Within ωB97M-V//ωB97X-D3(BJ), the gas-phase dissociation GeMe3(OPh)⁺ → GeMe3⁺ + OPh (remark: not checked against measurements) is found to have a dissociation energy D_0 of 2.10 eV. gas-phase elimination of an atomic chlorine anion from ICl3⁻ to leave ICl2 was studied in ωB97M-V//ωB97X-D3(BJ) (remark: not checked against measurements), where its dissociation energy D_0 equals 1.74 eV. the reaction SiH3(NCO)⁺(g) → SiH3(g) + NCO⁺(g) was studied in ωB97M-V//ωB97X-D3(BJ) (remark: not checked against measurements), where its dissociation energy D_0 equals 5.88 eV. Within ωB97M-V//ωB97X-D3(BJ), the gas-phase dissociation SeMeCl⁺ → SeMe⁺ + Cl (remark: not checked against measurements) is found to have a dissociation energy D_0 of 2.70 eV. the gas-phase dissociation InMe(O2CH)⁺ → InMe + O2CH⁺ (rearranged) was studied in ωB97M-V//ωB97X-D3(BJ) (remark: not checked against measurements), where its dissociation energy D_0 equals 3.75 eV. Within ωB97M-V//ωB97X-D3(BJ), the gas-phase dissociation HfCl4(NHMe2)⁺ (in loosely held pieces) → HfCl4⁺ + HNMe2 (remark: not checked against measurements) is found to have a dissociation energy D_0 of 3.60 eV. Within ωB97M-V//ωB97X-D3(BJ), the gas-phase dissociation CuCp(PH3)⁺ → Cu(PH3) + Cp⁺ (remark: not checked against measurements) is found to have a dissociation energy D_0 of 4.75 eV. Within ωB97M-V//ωB97X-D3(BJ), the gas-phase dissociation Ir(acac)(chd)⁺ → Ir(chd) + acac⁺ (rearranged) (acac: acetylacetonato, chd: 1,3-cyclohexadiene) (remark: not checked against measurements) is found to have a dissociation energy D_0 of 6.71 eV. the fragmentation pathway [TiO(OH)]⁺ → Ti(OH) + [O]⁺ (gas phase) was studied in ωB97M-V//ωB97X-D3(BJ) (remark: not checked against measurements; a ground state's spin is unsure), where its dissociation energy D_0 equals 13.38 eV. Within ωB97M-V//ωB97X-D3(BJ), the gas-phase dissociation HfCl3(OiPr)⁺ → HfCl2(OiPr) + Cl⁺ (remark: not checked against measurements) is found to have a dissociation energy D_0 of 8.19 eV. Within ωB97M-V//ωB97X-D3(BJ), cleavage of free Os(OH)2⁺ into Os(OH) and OH with the charge remaining on Os(OH) (remark: not checked against measurements; a ground state's spin is unsure) is found to have a dissociation energy D_0 of 4.61 eV. the gas-phase dissociation SnCl4(py)⁺ (in loosely held pieces) → SnCl4⁺ + pyridine (py: pyridine) was studied in ωB97M-V//ωB97X-D3(BJ) (remark: not checked against measurements; DFT may falsely share the charge between the ion's pieces), where its dissociation energy D_0 equals 2.53 eV. Within ωB97M-V//ωB97X-D3(BJ), the gas-phase dissociation Ru(allyl)Cl(CO)2⁺ → Ru(allyl)Cl(CO) + CO⁺ (remark: not checked against measurements) is found to have a dissociation energy D_0 of 7.13 eV. Within ωB97M-V//ωB97X-D3(BJ), the gas-phase dissociation HfHCl⁻ → HfH⁻ + Cl (remark: not checked against measurements) is found to have a dissociation energy D_0 of 5.92 eV. the gas-phase dissociation IrMeCl⁻ (rearranged) → IrCl⁻ + CH3 was studied in ωB97M-V//ωB97X-D3(BJ) (remark: not checked against measurements; unsure, as CCSD(T) disagrees; includes a large, rough spin-orbit shift; a ground state's spin is unsure), where its dissociation energy D_0 equals 3.08 eV. the gas-phase dissociation Mo(NCMe)2⁻ → Mo(NCMe)⁻ + MeCN (NCMe: acetonitrile) was studied in ωB97M-V//ωB97X-D3(BJ) (remark: not checked against measurements; spin-contaminated; a ground state's spin is unsure), where its dissociation energy D_0 equals 0.30 eV.